Calculated properties

Q: What does PBEsol give for orthorhombic Nb₃Al₅ intermetallic (Pmmm) (+1.5% biaxial (001) strain at constant perpendicular cell length)?
A: The density of states within about 0.2 eV of the Fermi level is 0.543 states/eV per atom and the mean in-plane stress, positive in tension is 4.444 GPa.

Q: What does HSE06@PBE give for tetragonal ordered Sn₀.₂₅Si₀.₇₅ (P4̄m2)?
A: The calculated band gap is 0.73 eV.